DFT results

rSCAN gives a neutral S-on-Se antisite (site 2 of 2) in Pb7S3Se4 (C2/m) (42-atom cell, from the pure elements) (remark: doubtful: it includes the strain energy of another functional's geometry) a defect formation energy of 0.03 eV. MS-PBEl predicts that a neutral H interstitial defect (H$_{\mathrm{i}}$) in TiTaAl$_{4}$ (Cmcm) (36-atom cell, from the pure elements) (remark: doubtful: it includes the strain energy of another functional's geometry) has a defect formation energy of 0.61 eV. HSE06 gives the neutral Sr vacancy (V$_{\mathrm{Sr}}$) in SrIrRh$_{2}$Ga$_{4}$ (R$\bar{3}$m) (32-atom cell, from the pure elements) (remark: doubtful: it includes the strain energy of another functional's geometry) a defect formation energy of 2.75 eV. PBEsol predicts that a neutral Al-on-Pt antisite (Al$_{\mathrm{Pt}}$) in PtNi$_{3}$Al$_{4}$ (I4/mmm) (32-atom cell, from the pure elements) has a defect formation energy of 2.37 eV. rVV10 gives a neutral Se-on-Ta antisite (Se$_{\mathrm{Ta}}$) in Hf$_{2}$TaS$_{4}$Se$_{2}$ (P3m1) (36-atom cell, from the pure elements) a defect formation energy of 2.94 eV. SevenNet-0 (machine-learned potential) gives the neutral O vacancy (V$_{\mathrm{O}}$) (next to 2 Zr) in Ba$_{3}$ScZr$_{2}$O$_{9}$ (P$\bar{3}$m1) (30-atom cell, from the pure elements) a defect formation energy of 0.64 eV. HSE06 predicts that the neutral Be vacancy (V$_{\mathrm{Be}}$) (site 3 of 3) in Be$_{3}$Nb (R$\bar{3}$m) (48-atom cell, Nb-rich) (remark: doubtful: it includes the strain energy of another functional's geometry) has a defect formation energy of 2.55 eV. WC predicts that the neutral N vacancy (V$_{\mathrm{N}}$) (next to 1 In, 1 Sc and 4 Y) in Y$_{2}$ScInN$_{4}$ (Cmmm) (32-atom cell, from the pure elements) (remark: doubtful: it includes the strain energy of another functional's geometry) has a defect formation energy of 3.45 eV. r²SCAN-L gives the neutral Mg vacancy (V$_{\mathrm{Mg}}$) in CaMgRh$_{2}$Ge$_{2}$ (C2/m) (24-atom cell, from the pure elements) (remark: doubtful: it includes the strain energy of another functional's geometry) a defect formation energy of 1.33 eV. r2SCAN predicts that a neutral Te-on-Pb antisite (Te$_{\mathrm{Pb}}$) (site 2 of 3) in MgPb$_{3}$Se$_{2}$Te$_{2}$ (R3m) (32-atom cell, from the pure elements) has a defect formation energy of 2.22 eV. PET-OMat-S (machine-learned potential) predicts that the neutral Zn vacancy (V$_{\mathrm{Zn}}$) in La$_{2}$PdZn (P2$_{1}$/m) (32-atom cell, from the pure elements) has a defect formation energy of 0.87 eV. HSE06 gives a neutral Sc-on-In antisite (Sc$_{\mathrm{In}}$) in YSc$_{3}$In$_{2}$N$_{6}$ (P2/m) (24-atom cell, from the pure elements) (remark: doubtful: it includes the strain energy of another functional's geometry) a defect formation energy of -4.68 eV.